* H3PO4-mediated Si–N bond scission by water at the Si(NH2)2-NH unit of the Si(NH2)2NH(SiH2NH)3 ring (silicon nitride cluster model, aqueous phase), 3 additional explicit water molecules, 1 M etchant, associative mechanism: ωB97M-V/C-PCM//B3LYP-D4 (remark: this method missed its lab check; probably overstates the barrier, as another protonated group would leave first; another path, with a much lower barrier, may be taken instead; ωB97M-V's Si-N barriers are far below those from measured etch rates) Gibbs energy barrier at 25 °C (largest rise from the reactants or any minimum reached first) 53.3 kJ/mol, log10 of the Eyring rate per bond in s⁻¹ (25 °C, 1 mol/L of etchant) 3.5
* fluorinated monoclinic HfO2 (-111) with 18.3 fluorine atoms per square nanometre, after 2.3 replacements per square nanometre of an O atom by 2 fluorine atoms, one impact of a neutral 25 eV Ar atom, normal incidence, impact parameters 1.32 Å to F (1.0 Å above the surface) and 0.56 Å to Hf (0.5 Å below), slab at 0 K, depth measured from the topmost host atom, positive inward: r2SCAN molecular dynamics (remark: the total energy wasn't well conserved; one trajectory, not a mean) gain in potential energy (at 1.2 fs) -0.02 eV, gain in potential energy (at 7.1 fs) 0.10 eV, gain in potential energy (at 13 fs) 1.11 eV, gain in potential energy (at 19 fs) 3.97 eV, gain in potential energy (at 26.9 fs) 6.06 eV, gain in potential energy (at 32.9 fs) 11.26 eV
* ScN [Fm-3m], (111)[11-2] shear loading, all other σij = 0: r2SCAN meta-GGA (remark: not checked against measurements; in r2SCAN an instability sets in before the peak) engineering shear strain at the peak stress 42 %
* beta-Ga2O3 [C2/m], Be on Ga's site next to Si on Ga's site, charge 0, on the Ga site with 4 O at 1.84 to 1.87 Å: r2SCAN meta-GGA (remark: such values missed their lab check) initial-state O 1s binding-energy shift from the perfect crystal (one atom 0.9 Å from the defect's centre) -0.09 eV, initial-state O 1s binding-energy shift from the perfect crystal (one atom 2.2 Å from the defect's centre) -0.71 eV, initial-state O 1s binding-energy shift from the perfect crystal (one atom 2.3 Å from the defect's centre, the 3rd highest in value of 3 sorts there) -0.65 eV, initial-state O 1s binding-energy shift from the perfect crystal (one atom 2.3 Å from the defect's centre, the 2nd highest in value of 3 sorts there) 0.08 eV, initial-state O 1s binding-energy shift from the perfect crystal (one atom 2.3 Å from the defect's centre, the highest in value of 3 sorts there) 0.41 eV, initial-state O 1s binding-energy shift from the perfect crystal (one atom 3.0 Å from the defect's centre, the lower in value of 2 sorts there) -0.67 eV